DFT (r2SCAN) run on fluorine-on-oxygen substitutional defect in InGaZnO4 (amorphous), charge +1, as a fluoride ion, with F bonded to Ga at 2.11 Å, Zn at 2.19 Å, In at 2.22 Å, Zn at 2.36 Å (remark: a learned potential made the glass) finished: highest defect-mode frequency in the harmonic, fixed-host approximation = 351 1/cm, Bader effective charge of that F = -0.81 e